DFT results

cadmium mercury telluride Cd$_{3}$Hg$_{2}$Te$_{5}$ (R3m) by r2SCAN meta-GGA => theoretical minimum direct energy gap 0.293 eV